We ran r2SCAN molecular dynamics on the recoil ejection of HfF from the surface of (001) face of monoclinic HfO₂, reconstructed while bare and then modified by replacing O with 2 F at 5.7 per nm² (kick along the outward normal to the group HfF as a whole, which has 3 Hf-O and 3 Hf-F bonds to the surface and whose Hf lies 1.69 Å below the highest atom, 1.06 nm² cell at 0 K) (remark: not checked against measurements; may be off, as the trajectory didn't conserve energy well; the threshold for a recoil of one of its atoms alone could be quite different) and found that its threshold energy for recoil ejection of Hf in the form of HfF₄ is 12.2 eV. We ran transition-state theory with Eckart tunneling on PBE0-D3(BJ)//ωB97X-D3(BJ) on the gas-phase ligand exchange MoHCp(CO)3 + Al(CH3)3 → Mo(CH3)Cp(CO)3 + AlH(CH3)2 (remark: not checked against measurements) and found that its log10 of the bimolecular rate constant in cm³/(molecule·s) at 100 °C (high-pressure limit) is -40.3, its log10 of the bimolecular rate constant in cm³/(molecule·s) at 200 °C (high-pressure limit) is -35.0, its log10 of the bimolecular rate constant in cm³/(molecule·s) at 300 °C (high-pressure limit) is -31.6 and its log10 of the bimolecular rate constant in cm³/(molecule·s) at 400 °C (high-pressure limit) is -29.1. When Mg on Ga's site next to Mg on Ga's site in zinc-blende GaP (F-43m) (charge -1, spin 1/2, about C2v symmetry, nucleus: P with 2 Ga at 2.30 to 2.31 Å and 2 Mg at 2.49 to 2.50 Å, with the most spin) is calculated with r2SCAN on HSE06 geometries (remark: probably depends on the cell's size; the isotropic part lacks core polarization), the ³¹P Fermi contact hyperfine constant is 80.7 MHz and the ³¹P anisotropic hyperfine coupling constant b (A∥ = a + 2b) is 91.9 MHz. We ran DFT (r2SCAN) on oxygen vacancy with incorporated hydrogen near the interface of amorphous HfO₂ on amorphous SiO₂, model 2 (1.0 Å into the amorphous HfO2 from interface 1) (remark: one site in one model; a lower structure may be missing; not checked against measurements) and found that its ΔE_pass relative to H₂ molecules, E_F at mid-gap of a-HfO₂ (negative = exothermic) is -0.81 eV. We ran r2SCAN on HSE06 geometries on a Ge atom occupying a La lattice site (Ge_La) in hexagonal La₂O₃ (P3̄m1) (charge -2, spin 1/2, about C1 symmetry, nucleus: O with 1 Ge at 1.94 Å and 3 La at 2.37 to 2.55 Å, 1.94 Å from the atom with the most spin) (remark: this charge is never the stable one; in a test radical the isotropic part was over 25% off the all-electron value) and found that its Fermi contact hyperfine coupling a_iso of ¹⁷O is -13.7 MHz and its electron–nuclear dipolar coupling constant T for ¹⁷O (A∥ = A_iso + 2T) is -10.1 MHz. When a single Ag adatom on clean InAs(110) is calculated with transition-state theory on PBEsol with r2SCAN+rVV10's prefactor (remark: the same calculation in r2SCAN+rVV10 missed its lab check on barriers), the hopping rate per path in the easiest direction at 25 °C is 9.9e+09 s⁻¹ and the hopping rate per path in the easiest direction at 100 °C is 2.7e+10 s⁻¹. We ran rev-vdW-DF2 on the band of the torsion of NH2 bonded to Mo (mixed with the skeletal bend at Mo bonded to two Cl, N and two O; wag of NH2 bonded to Mo; one mode per cell) at the reacting site after the step O-MoOCl3* + NH3 → O-MoOCl2(NH2)* + HCl (earlier: MoOCl4 binds at O-H and loses Cl as HCl) on (101) surface of α-cristobalite SiO₂ with 4.9 Q³ silanols/nm² (1.6 nm² cell) (remark: such values missed their lab check in r2SCAN+rVV10; the product may have lower forms; less sure, as it couples to atoms that were held) and found that its harmonic frequency is 423 cm-1. When an O atom (neighbours Ga at 1.85 Å (which has 5 O), Ga at 1.90 Å (3 O), Zn at 1.97 Å (5 O); 3.24 Å from the defect) at an O vacancy (charge 0; the missing O was bonded to 3 Ga; nearest metals Ga at 1.5 Å, Ga at 1.7 Å, Ga at 2.9 Å, Ga at 3.0 Å and Zn at 3.5 Å) in amorphous Ga-Zn-O with Ga:Zn = 5:1 is calculated with HSE06 on r2SCAN geometries (remark: such values missed their lab check; a learned potential made the glass), the ¹⁷O quadrupolar coupling constant C_Q is 5.91 MHz and the electric field gradient asymmetry parameter is 0.39. We ran DFT (LDA) on halite-structured Al₀.₇₅Sc₀.₂₅N with a cation-site Ti occupancy of 8.33% and an anion-site C occupancy of 8.33% (stress-free, one quasi-random Al32Sc12Ti4C4N44 cell) (remark: the same calculation in r2SCAN+rVV10 missed its lab check) and found that its energy difference from the wurtzite phase, E − E_wurtzite is 12.2 meV per formula unit. When 4H-SiC (space group P6₃mc) with 1.56% of the Si atoms replaced by In (7.6×10²⁰ cm⁻³) (periodic array of neutral dopants, site beside 4 C (hexagonal), at the undoped r2SCAN lattice, site symmetry 3m, no spin-orbit coupling) is calculated with LAK on r2SCAN geometries (remark: not checked against measurements; another form is close in energy, and other methods may prefer it; its carriers are neither clearly free nor bound; the valence band edge is ill-defined), the calculated centre of gravity of the minority-spin impurity band in the band gap above the top of the valence band is 0.13 eV, the calculated lower edge of the minority-spin impurity band in the gap relative to the VBM is 0.04 eV, the calculated energy from the top of the valence band to the top of the minority-spin impurity band within the bandgap is 0.23 eV, the fractional occupancy of the in-gap impurity band in the minority-spin channel is 32 %, the proportion of the impurity-induced minority-spin gap states residing on indium is 12 % and the weight of the minority-spin in-gap impurity band on the neighbors of In is 28 %. We ran PBEsol on r2SCAN geometries on migration of the Mg interstitial in orthorhombic MoN (Pnma) (axes b < c < a) (remark: not checked against measurements; the perfect host can distort, which makes this less sure) and found that its diffusion barrier along [010] is 2.42 eV, its migration barrier in all three dimensions is 2.97 eV and its transition-state solution energy of Mg, highest saddle, vs. elemental bulk Mg is 9.70 eV. We ran rev-vdW-DF2 on the band of the skeletal bend at Mo bonded to Cl, N and two O (one mode per cell) at the reacting site after the step N-H* + MoO2Cl2 → N-MoO2Cl* + HCl on TiN(111) with a full layer of NH in place of the next N layer (0.9 nm² cell) (remark: not checked against measurements; an idealized termination; the product may have lower forms) and found that its absolute IR intensity A per cell (E-field perpendicular to the surface) is 1.1 km/mol. We ran r2SCAN with semicore states on an O atom (bonded to 1 Ga and 2 Zn at 1.83 to 1.95 Å) in amorphous Ga-Zn-O with Ga:Zn = 1:2 (defect-free, quenched sample 6) (remark: such values missed their lab check; a learned potential made the glass; the sign means little, as η is near 1) and found that its ¹⁷O quadrupolar coupling constant C_Q is 4.37 MHz. When the etch step (*Ge)2(*GeH)GeBr + Br2(g) → (*Ge)2GeBr2 + *GeHBr (Br2 breaking the Ge-Ge dimer bond) on Ge(100)(2×1) with two H atoms per dimer (one on each Ge) (1.28 nm² cell) is calculated with RPBE//r2SCAN+rVV10 (remark: not checked against measurements), the E_ads of the reactant (negative if bound) is 0.03 eV and the energy of the product state with respect to the non-interacting reactants is -1.10 eV. When an interstitial Zn atom (Znᵢ) in orthorhombic RhSi (Pnma) is calculated with DFT (r2SCAN), the Zn Bader charge is 0.07 e, the atomic magnetic moment of zinc is 0 Bohr magnetons, the Ω_rel is 15.5 Å3, the minimum Zn-Si distance is 2.22 angstrom and the minimum Zn-Rh distance is 2.43 angstrom. We ran r2SCAN on HSE06 geometries on the Ga–N complex (Ga_As–N_As) in zincblende GaAs (charge +1, spin 1/2, about C1 symmetry, nucleus: N with 4 Ga at 2.03 to 2.07 Å, part of the defect, 3.99 Å from the atom with the most spin) and found that its ¹⁴N quadrupole coupling constant e²qQ/h is -0.24 MHz and its site spin magnetisation (Voronoi-cell integration) is 0.003 electrons. When an adlayer of cod on Rh(100) (1.16 nm² cell, cod: 1,5-cyclooctadiene) is calculated with RPBE//rev-vdW-DF2 (remark: not checked against measurements; a forced packing, past saturation), the average adsorption energy per adsorbate at a coverage of 4.3 nm⁻² (negative if bound) is 2.01 eV. We ran DFT (PBEsol) on RP Sr₅Hf₄O₁₃ (stress-free) (remark: not checked against measurements) and found that its E − E(4 perovskite SrHfO₃ + 1 rock-salt SrO) is 61.2 meV per formula unit. When Mo–O bond cleavage in MoO₂(OH)-OMoO₂OH (a cluster model of MoO₃) by HCl in aqueous solution (3 further explicit waters, etchant at 1 mol/L, its parts already together, a path on which the metal first binds the new group) is calculated with PBE0-D3(BJ)/SMD//B3LYP-D4 (remark: this method missed its lab check; includes the metal's uptake of water; the metal may hold too few waters; forms with a further bridge, which can be much lower, were left out), the G(reactant complex) − G(separated reactants) at 25 °C is 1.8 kJ/mol, the Gibbs energy of activation Δ‡G for TS1 measured from the isolated reactants (formation of the Mo-Cl bond, 25 °C) is 23.9 kJ/mol, the relative Gibbs energy ΔG of the intermediate (bond uncleaved, incoming non-water group bound to the metal, 25 °C, separated reactants as zero) is -9.5 kJ/mol, the Gibbs energy of the Mo–O cleavage/H-transfer transition state TS2 at 25 °C relative to the reactants at infinite separation is 35.0 kJ/mol and the ΔG_PC relative to isolated reactants (T = 25 °C) is 15.2 kJ/mol. When layered hexagonal (held flat) AlN with Be on 12.5% of the cation sites and Zr on 12.5% of the cation sites (stress-free, one quasi-random Al36Be6Zr6N48 cell) is calculated with DFT (r2SCAN) (remark: not checked against measurements), the energy difference from the wurtzite phase, E − E_wurtzite is 180.2 meV per formula unit. When magnesium at the coincidence-lattice interface between Cu(111) and the C-terminated (1̄1̄1̄) face of cubic 3C-SiC (one solute atom per 0.72 nm², matched at 13:9 surface cells, rotated by 13.9°, SiC strained by -1.4% and -1.4%) is calculated with DFT (PBEsol) (remark: not checked against measurements; an idealized interface, with no sites tried inside the SiC), the ΔE_seg for the most stable segregation site, bulk Cu substitutional reference (negative = attractive) is -0.97 eV. When an O atom (neighbours Zn at 1.94 Å (which has 4 O), Zn at 2.00 Å (5 O), Zn at 2.04 Å (4 O), Zn at 2.17 Å (5 O)) in amorphous In-Ga-Zn oxide (In:Ga:Zn = 2:1:3) (defect-free, quenched sample 7, 1 eV broadening, energy scale calibrated to ZnO's measured peak) is calculated with LAK with a full core hole on r2SCAN geometries (remark: not checked against measurements; a learned potential made the glass), the X-ray absorption cross-section σ at O K-edge peak 1 of 4 is 1.10 Mb, the oxygen K-edge photoabsorption cross section at peak 2 of 4 is 0.66 Mb, the photoabsorption cross-section σ at the 3rd of 4 O K-edge peaks is 0.44 Mb and the O K-edge XAS peak cross-section (peak 4 of 4) is 0.41 Mb. When Bi on Mg's site in MgO (Fm-3m) (charge +3, no free-carrier scattering, 1e20 defects/cm³, 300 K, relaxation-time approximation) is calculated with r2SCAN + T-matrix and Boltzmann transport (remark: this method missed its lab check on dopants that give free carriers; the defect's scattering is probably a little low), the phonon frequency at 50% thermal conductivity accumulation is 6.7 THz and the phonon mean-free-path threshold below which 50% of heat conduction occurs is 18 nm. When an In atom (neighbours O at 2.06, 2.08, 2.10 and 2.10 Å; nearest metal Ga at 3.19 Å; 3.4 Å from the defect) at interstitial H (charge +1; as a hydroxyl; nearest metals Ga at 2.4 Å, Zn at 2.6 Å, Ga at 2.7 Å, Ga at 3.3 Å and In at 3.4 Å) in amorphous oxide with a metal composition of In:Ga:Zn = 1:2:1 is calculated with HSE06 on r2SCAN geometries (remark: such values missed their lab check, which had only other elements; a learned potential made the glass), the QCC C_Q for In-115 is 199 MHz and the electric field gradient asymmetry parameter is 0.81. We ran hybrid DFT (HSE06) on the Mg–N complex (Mg_Zr–N_O) in monoclinic ZrO₂ (P2₁/c) (charge +2, spin 1/2, on the O site with 3 Zr at a mean 2.09 Å, about C1 symmetry, nucleus: Zr with 7 O at 2.04 to 2.47 Å, 3.54 Å from the atom with the most spin) and found that its ⁹¹Zr quadrupole coupling constant C_Q is -48.3 MHz, its asymmetry parameter η is 0.34, its site spin magnetisation (Voronoi-cell integration) is 0.004 electrons, its s-projected spin magnetization within the atom's PAW sphere is 0.001 electrons and its d-projected spin magnetization within the atom's PAW sphere is 0.002 electrons. We ran DFT (r2SCAN) on a Ba atom occupying a Be lattice site (Ba_Be) in alpha-BeO (remark: this charge state isn't settled) and found that its nearest-neighbour Ba–O distance, charge state +1 is 2.16 angstrom, its displacement of Ba from the lattice site in charge state +1 is 0.14 angstrom, its nearest-neighbour Ba–O distance, charge state 0 is 2.24 angstrom, its displacement of Ba from the lattice site in charge state 0 is 0.12 angstrom, its nearest-neighbour Ba–O distance, charge state -2 is 2.25 angstrom and its displacement of Ba from the lattice site in charge state -2 is 0.02 angstrom. We ran DFT (r2SCAN) on N on O's site with added H near the interface of amorphous Al2O3 on β-Ga2O3(-201) (1.1 Å into the β-Ga2O3 from interface 1) (remark: one site in one model; not checked against measurements) and found that its dissociation energy for release of a free H atom, defect charge q = 0 in both initial and final states is 4.15 eV, its binding energy (positive if bound) relative to a free H atom (Fermi level at mid-gap of β-Ga2O3) is 4.15 eV and its binding energy (positive if bound) relative to a free H atom (Fermi level at the CBM of β-Ga2O3) is 3.29 eV. We ran DFT (r2SCAN) on halite-structured AlN with a cation-site Hf occupancy of 2.08% and an anion-site C occupancy of 2.08% (stress-free, one quasi-random Al47HfCN47 cell) (remark: the same calculation in HSE06 missed its lab check) and found that its calculated VBM–CBM gap (counting any defect levels) is 4.03 eV. When perovskite SrZrO3 with 1 Ga for Zr and 1 interstitial H in 8 formula units (lowest arrangement found, stress-free, space group P1) is calculated with r2SCAN+rVV10 (remark: not checked against measurements), the Zr effective coordination number is 6, the Δr_max(Zr) from the ideal site is 0.12 angstrom, the average distance from Ga to its bonded neighbors is 2.012 angstrom, the d_min of Ga bonds is 1.912 angstrom, the Ga effective coordination number is 5.7 and the Δr_max(Ga) from the ideal site is 0.18 angstrom. We ran rev-vdW-DF2 on Ru(acac)2(CO)₂(ads) → Ru(acac)2(CO)(ads) + CO(ads) on Al-precovered Ru(0001) (13.2 Al/nm²) (1.59 nm² cell, acac: acetylacetonate) (remark: the barrier may be far too high, as the path may not begin at the reactant's lowest pose; the surface itself rearranges; the search may have missed a lower arrangement of the layer) and found that its Ru–C distance in the transition state, breaking bond is 2.62 angstrom, its imaginary frequency of the transition state (magnitude, rigid slab) is 136 cm-1, its net atomic Bader charges summed over the adsorbate in the transition state is -4.83 e and its ZPE correction to the forward barrier is -0.04 eV. We ran RPBE//rev-vdW-DF2 on the splitting of AlH(CH₃)₂Cl* into AlH(CH₃)Cl* and CH₃* on the Ni₂Al₃(101̄1) surface with aluminum as the outermost layer (remark: this method puts whole depositions too far uphill) and found that its reaction energy relative to isolated adsorbed species, without coadsorbate interactions is -0.55 eV. We ran HSE06 on r2SCAN geometries on cubic BeSe (F4̄3m) (in shear on (111) along [-1-12], other stresses relaxed) (remark: the same calculation in r2SCAN missed its lab check) and found that its ideal shear strength (estimated at the r2SCAN peak strain) is 14.6 GPa.